Task: estimate the HSE06 ΔSCF on r2SCAN+rVV10 geometries result for a C atom (in C10H26HfN3; bonded to 3 H and C; one of 5 alike) of the adsorbed product of the step O-Hf(NEt2)3* → O-Hf(NHEt)(NEt2)2* + CH2=CH2 (earlier: Hf(NEt2)4 binds at O-H and loses NEt2 as HNEt2) on α-cristobalite SiO2(101) with 4.9 single silanols per nm² (coverage 0.61 per nm²) (remark: not checked against measurements; the product may have lower forms).
Answer: core-level C 1s binding-energy shift (relative to C bonded to 3 H and C in gaseous Hf(NEt2)4) -0.07 eV

Q: What does hybrid DFT (HSE06) give for a vacancy on the Sn sublattice (V_{Sn}) in cassiterite (SnO2) (charge -2, spin 1, about Ci symmetry, nucleus: O with 3 Sn at 2.07 to 2.08 Å, 2.63 Å from the atom with the most spin, mean of 2 alike) (remark: this charge is never the stable one)?
A: The ¹⁷O A-tensor eigenvalue of smallest magnitude is -0.40 MHz, the intermediate-magnitude principal value of the ¹⁷O hyperfine tensor is -0.70 MHz, the principal component of A(¹⁷O) with the largest absolute value is -17.0 MHz and the core spin-polarisation contribution to A_iso(¹⁷O) is 4.42 MHz.